{"formula": "I4/mcm Mo5Si3(110) on F-43m GaSb(110)", "xc": "r²SCAN+rVV10", "closest atomic contact across the interface [Å]": 2.40, "interfacial dipole energy [eV]": 0.0474}
{"formula": "cubic V (110)/orthorhombic SiS2 (110) junction", "xc": "r²SCAN+rVV10", "closest atomic contact across the interface [Å]": 2.22, "interfacial dipole energy [eV]": 0.133}